{"formula": "CaGaI3", "sg": "C2/m", "case": "(110) surface plane, 19.4 Å slab", "xc": "r²SCAN", "⟨d_NN⟩ [Å]": 3.096, "film thickness (nucleus to nucleus) [Å]": 18.93, "shortest interatomic contact [Å]": 2.895}
{"formula": "PdAgF4", "sg": "C2/m", "case": "(100) surface plane, 7.1 Å slab", "xc": "SOGGA", "remark": "doubtful: it includes the strain energy of another functional's geometry", "surface energy σ [J/m²]": 0.15}
{"formula": "NaO2", "sg": "Pa-3", "case": "(110) surface, 7.7 Å film", "xc": "MGGAC", "VBM depth below vacuum [eV]": 4.33}
{"formula": "Sr6Pt2Pd", "sg": "P-31m", "case": "(10-11) surface, 14.1 Å film", "xc": "HSE06", "N(E) within ~0.2 eV of E_F [states/eV per atom]": 0.445}
{"formula": "Ag2HgSe2", "sg": "C2/m", "case": "neutral missing selenium atom (v_Se), cell size N_atoms = 35", "xc": "RS-DDH", "computed largest energy gap near the Fermi level [eV]": 1.678, "computed energy separation between the highest filled and lowest empty states [eV]": 1.678}
{"formula": "BaAg2Sn2", "sg": "I4/mmm", "case": "Ca substituting for Ba, 1 in 5", "xc": "r²SCAN", "N(E) within ~0.4 eV of E_F [states/eV per atom]": 0.362}
{"formula": "IrRhNi2Al4", "sg": "P4/mmm", "case": "(110) surface, 6.2 Å film", "xc": "LDA", "remark": "doubtful: it includes the strain energy of another functional's geometry", "surface energy σ [J/m²]": 2.21}
{"formula": "Zr6IrSb2", "sg": "P-62m", "xc": "HSE06", "computed VBM–CBM gap [eV]": 0.00}